Simulation summary

compound	space group	case	theory	remark	result
Ca2MgO3	P-3m1	(11-20) slab, 4.9-Å-thick slab	GGA-PBEsol	-	electron affinity (EA) 2.01 eV
Al3Ni13	Amm2	Pb on the Al site (next to 2 Al and 10 Ni), 1 out of 6	GGA-PBEsol	doubtful	net μ_spin per cell 3.285 Bohr magnetons
Pb4Cd3S5Te2	P1	neutral Cd vacancy (site 3 of 3), 28-atom cell, from the pure elements	DFT-LDA	doubtful: it includes the strain energy of another functional's geometry	defect formation energy 1.86 eV
Ti6PdIn	Pm-3	neutral In vacancy, 32-atom cell, from the pure elements	MACE-MPA-0 (machine-learned potential)	-	defect formation energy 2.73 eV
CuGeSc	P-62m	(10-10) slab, 16.7-Å-thick slab	vdW-DF	-	WF 2.83 eV
Mo2V3W3	Immm	(010) slab, 8.7-Å-thick slab	HSE	-	WF 4.78 eV
CrMoV2	P4/mmm	(110) slab, 6.3-Å-thick slab	r²SCAN+rVV10	-	E_surf 3.35 J/m2
double perovskite GeLa2MgO6	-	-	HLE16	-	calculated largest gap near EF 1.956 eV; calculated HOMO-LUMO energy gap ΔEHL 1.956 eV
scandium(III) sulfide (Sc2S3)	R-3	neutral native Sc interstitial, S-rich case, periodic cell with 30 atoms	MACE-MPA-0 (machine-learned potential)	-	defect formation energy 2.63 eV
S3Se3TiZr2	Cm	-	OFR2	-	calculated bandgap energy 0.29 eV
SrPbScBiO6	R3	-	GGA-PBEsol	doubtful: the cell and its end members may not have kept one structure	Sr2ScBiO6–Pb2ScBiO6 mixing energy (R-3 endmembers as reference) -3.270 meV atom⁻¹
Cd2Cl8K2Pd	C2/m	-	HSE	doubtful: two programs disagree under PBEsol	average nearest-neighbour interatomic distance 2.499 Å; unit-cell parameter a 11.71 Å
Sc5Te3	P63/mcm	-	GGA-PBEsol	-	E_f -0.92 eV per atom
Cu5Pd4	Immm	(010) slab, 8.0-Å-thick slab	PET-MAD-S 1.6 (machine-learned potential)	-	E_surf 1.90 J/m2
InAlPAs	Cm	(010) surface, 6.1 Å film	HSE	-	calculated lowest direct band-gap energy E_dir 1.217 eV
YPdGe2	Cmcm	(001) surface, 6.4 Å film	mBEEF	-	DOS within ~0.2 eV of EF 0.662 states/eV per atom
Mg2O6WZn	R3	Ca on the Mg site (site 2 of 2), 1 out of 8	HSE	doubtful: it includes the strain energy of another functional's geometry	substitution energy -0.40 eV
Cd2Zn3Se5	R3m	(11-20) surface, 4.1 Å film	PET-MAD-S 1.6 (machine-learned potential)	-	E_surf 0.31 J/m2
ordered TlBr0.8I0.2	C2/m	(100) slab, 13.5-Å-thick slab	GGA-PBEsol	-	E_surf 0.19 J/m2
OTi3Zr	Pm-3m	-	PBEsol+DMFT	-	calculated bandgap energy 0.00 eV
ordered PtS0.5Se1.5	P3m1	neutral H interstitial defect, pure-element reservoirs, 24-atom supercell	rev-vdW-DF2	-	defect formation energy 0.66 eV
Al6CuNi3Ru2	P4mm	neutral Ni-on-Cu antisite defect, pure-element reservoirs, 48-atom supercell	GGA-PBEsol	-	defect formation energy -0.79 eV
AgNb6Pt	Pm-3	Ni on the Pt site, 1 out of 4	BEEF-vdW	-	substitution energy 1.43 eV
ScTi2Ru3	P4/mmm	(110) surface, 8.7 Å film	r²SCAN	doubtful	DOS within ~0.2 eV of EF 0.724 states/eV per atom